TASK on r²SCAN geometries predicts that tantalum-doped Ga₂O₃ in the α (R-3c) phase (Ta on 6.25% of Ga sites, 2.6×10²¹ Ta atoms per cm³) (periodic dopants in the neutral charge state, lattice vectors of the r2SCAN-relaxed undoped host, spin-orbit effects omitted) (remark: not checked against measurements; dopant states pin the Fermi level, so the carrier count is an estimate) has a spin magnetic moment per dopant atom of 1.92 μ_B, a local magnetization on Ta of 1.41 μ_B and a magnetic moment on the neighbours of Ta of -0.05 μ_B.
TASK on r²SCAN geometries predicts that Zn₂SnO₄ (P₄₁₂₂):Ti_Zn 6.25%, 1.5×10²¹ cm⁻³ (ordered array of neutral impurities, 6 nearest-neighbor O, pure host's r2SCAN lattice, local symmetry 2, spin-orbit coupling neglected) (remark: not checked against measurements) has a spin magnetic moment per dopant atom of 1.14 μ_B, a local magnetization on Ti of 0.99 μ_B and a magnetic moment on the neighbours of Ti of -0.10 μ_B.
HSE06 on r²SCAN geometries predicts that Mn-doped SnO₂ (P42/mnm, 4.17% of Sn sites substituted, 1.1×10²¹ cm⁻³) (periodic dopants in the neutral charge state, lattice vectors of the r2SCAN-relaxed undoped host, spin-orbit effects omitted) (remark: not checked against measurements) has a spin magnetic moment per dopant atom of 3 μ_B, a local magnetization on Mn of 3.06 μ_B and a magnetic moment on the neighbours of Mn of -0.14 μ_B.
TASK on r²SCAN geometries predicts that GaAs (F-43m) with Hf on 1.56% of the Ga sites (3.4×10²⁰ cm⁻³) (periodic array of neutral dopants, at the undoped r2SCAN lattice, no spin-orbit coupling) (remark: not checked against measurements) has a spin magnetic moment per dopant atom of 0.98 μ_B, a local magnetization on Hf of 0.56 μ_B and a magnetic moment on the neighbours of Hf of -0.09 μ_B.
DFT-r2SCAN gives Nb_Ti-doped cubic SrTiO₃ (Pm-3m) at 12.5% Ti-site occupancy (2.1×10^21 cm^-3) (periodic array of neutral dopants, at the undoped r2SCAN lattice, site symmetry m-3m) (remark: not checked against measurements; forms that distort the whole host were lower; the moment in the relaxation may come from a coarse k-mesh) a spin magnetic moment per dopant atom of 0.60 μ_B.
TASK on r²SCAN geometries gives InP (F-43m) at a substitutional Ti doping level of 6.1×10²⁰ cm⁻³ (In-site dopant fraction x = 3.12%) (neutral-dopant supercell, cell held at the pristine r2SCAN+rVV10 lattice, point symmetry -42m at the site, spin-orbit coupling omitted) (remark: not checked against measurements; another form is close in energy, and other methods may prefer it) a spin magnetic moment per dopant atom of 1 μ_B, a local magnetization on Ti of 0.94 μ_B and a magnetic moment on the neighbours of Ti of -0.16 μ_B.
LAK on r²SCAN+rVV10 geometries gives 2H-WS₂ (P63/mmc) substitutionally doped with fluorine to 3.7×10²⁰ cm⁻³ (1% of the sulfur sites) (bulk layered host, neutral dopants in periodic supercell geometry, lattice held at undoped r2SCAN+rVV10 values, site sym. m, w/o SOC) (remark: not checked against measurements; another form is close in energy, and other methods may prefer it) a spin magnetic moment per dopant atom of 1 μ_B, a local magnetization on F of 0.05 μ_B and a magnetic moment on the neighbours of F of 0.76 μ_B.
LAK on r²SCAN+rVV10 geometries gives Cl-substituted 2H-WS₂ (P63/mmc, 6.25% of the S sublattice, 2.3×10²¹ dopants/cm³) (bulk layered, fixed cell of the undoped crystal (r2SCAN+rVV10), periodic neutral dopants, 3m site, SOC excluded) (remark: not checked against measurements; another form is close in energy, and other methods may prefer it; its carriers are neither clearly free nor bound) a spin magnetic moment per dopant atom of 0.50 μ_B, a local magnetization on Cl of 0.03 μ_B and a magnetic moment on the neighbours of Cl of 0.48 μ_B.